Computed values

Task: estimate the LAK on r2SCAN geometries result for an In atom (bonded to 5 O; to 6 O without the defect; 2.49 Å from the defect) at an O vacancy (charge 0; the missing O was bonded to 3 In and 1 Zn; nearest metals In at 1.7 Å, Zn at 2.0 Å, In at 2.5 Å, In at 2.9 Å and In at 2.9 Å) in amorphous InGaZnO4 with a low mass density of 5.53 g cm⁻³ (remark: such values missed their lab check, which had only other elements; a learned potential made the glass).
Answer: ¹¹⁵In nuclear quadrupole coupling constant (C_Q) 216 MHz